K<sub>2</sub>ThSb<sub>2</sub> (P-3m1) was studied in DFT-PBEsol, where its electron effective mass equals 0.56 mₑ.
MgCdNb2S7 (C2) was studied in DFT (r2SCAN), where its electron effective mass equals 0.49 mₑ.